Simulation summary

With r2SCAN meta-GGA, we obtain for S6Y5 in C2/m a mean distance from the Y site to its 6 nearest neighbours of 2.755 Å.
Calculations on SSbTe3Y4 in Cm with r2SCAN meta-GGA yield a mean distance from the Y site to its 6 nearest neighbours of 3.024 Å.
With r2SCAN meta-GGA, we obtain for NbO16Ta3Y4 in C2 a mean distance from the Y site to its 6 nearest neighbours of 2.323 Å.
Calculations on Al2BN4Y in P2/m with HSE06 hybrid DFT yield a mean distance from the Y site to its 6 nearest neighbours of 2.288 Å.
Calculations on GeSe3Y4 in P2/c with r2SCAN meta-GGA yield a mean distance from the Y site to its 6 nearest neighbours of 2.905 Å.
With GGA-PBEsol, we obtain for BaSr3Y2O6 in C2 a mean distance from the Y site to its 6 nearest neighbours of 2.398 Å.
With r2SCAN meta-GGA, we obtain for STe2Y6 in C2/m (remark: doubtful: the cell's symmetry or starting geometry may have kept it from a lower structure) a mean distance from the Y site to its 6 nearest neighbours of 3.297 Å.